Crystal; Space group; Theory; ρ_calc [g/cc]; Energy above the convex hull of competing phases [meV atom⁻¹]; Cohesive energy Ec [eV per atom]; Density of states at the Fermi level [per eV per atom]; expt.
pyrite-type palladium diarsenide; -; r²SCAN; 7.77; -97; 3.63; 0.15; density = 7.935 g/cm³ (pyrite, 298 K)
TaNbCo4In2; P4/mmm; r²SCAN; 10.65; -1; 4.90; 0.20; -